crystal; space group; theory; ε(0)
ordered Ga0.5Al0.5As; P3m1; r²SCAN+rVV10; 12